We ran PBEsol on a Nb adatom on Cu(110) (remark: the same calculation in r2SCAN+rVV10 missed its lab check on metal adatoms; the adatom is metastable, as it's lower once it enters or rearranges the surface; functionals disagree on its spin) and found that its adsorption energy from the free atom (negative if bound) is -5.060 eV.
We ran PBEsol on a Ge adatom on W(110) (remark: not checked against measurements) and found that its adsorption energy from the free atom (negative if bound) is -5.489 eV.